Mg2CdZnS4 (P3m1) | GW (G0W0 from r2SCAN) | calculated electronic band gap 3.33 eV
tetragonal Sr4Bi2O (I4mm, no. 107) | DFT (r2SCAN) | B0 38 GPa
hexagonal Sc6RuSe2 (P-62m, no. 189) | MACE-MPA-0 (machine-learned potential) | B0 77 GPa
NbFe3Te4 (P-43m) | DFT-PBEsol | theoretical density 6.535 g/cm^3 | mean distance to the closest neighbouring atom 2.606 Å | a-axis length 5.807 Å | average Fe-site bond length (6 nearest neighbors) 2.695 Å